r2SCAN predicts that Ru-substituting Al at the [001] symmetric tilt Σ5 (310) grain boundary in CsCl-type RuAl (in place of an ruthenium atom 1.2 Å from the boundary plane, one antisite atom per 0.84 nm²) (remark: not checked against measurements) has a segregation energy from a substitutional site in bulk RuAl (negative if bound) of 0.63 eV.
r2SCAN gives P substitution for Al at the coincidence-lattice interface between RuAl(110) and O-terminated α-quartz SiO2(0001) (substituting at the most open Al lattice site, areal density one solute per 1.26 nm², 10:6 cell matching, rotation angle 0°, SiO2 in-plane strains of 1.1% and -1%) (remark: not checked against measurements; an idealized interface, with no sites tried inside the SiO2; the partner has distorted; may not be fully relaxed; the host has moments that may be an artifact; the interface was relaxed in a higher electronic state) a segregation energy from a substitutional site in bulk RuAl (negative if bound) of -0.13 eV.
r2SCAN predicts that Al substituting for Ru at the coincidence interface of RuAl(110) with Si-terminated 3C-SiC(111) (one antisite atom per 1.64 nm², matched at 13:20 surface cells, rotated by 16.1°, SiC strained by 0.8% and -1.3%) (remark: not checked against measurements; an idealized interface, with no sites tried inside the SiC; the host has moments that may be an artifact) has a segregation energy from a substitutional site in bulk RuAl (negative if bound) (most stable site) of -0.29 eV.
r2SCAN gives W substituting for Ru at the coincidence interface of RuAl(110) with Ti-terminated TiN(111) (Ru-site substitutional solute 3.3 Å off the interface plane, 1 solute per 1.64 nm², 13:21 surface-cell ratio, 11.3° in-plane rotation, TiN under 1.7% and -1.2% strain) (remark: not checked against measurements; an idealized interface, with no sites tried inside the TiN) a segregation energy from a substitutional site in bulk RuAl (negative if bound) of 0.08 eV.